First-principles data

| compound | method | remark | result |
|---|---|---|---|
| one Sr atom on a free-standing h-BN monolayer with a four-atom vacancy (one B atom plus its three nearest neighbors removed) | HSE06+rVV10 on r2SCAN+rVV10 geometries | not checked against measurements | activation energy for penetration of the sheet from the site where it lands 1.43 eV |
| single Y atom on suspended single-layer 1H-WS₂ with one V_S in the top face | RPBE on r2SCAN+rVV10 geometries | not checked against measurements | through-layer migration barrier for an atom landing on the upper face, relative to its landing site 8.23 eV; E_a for penetration of the sheet from below, from the landing site 5.56 eV |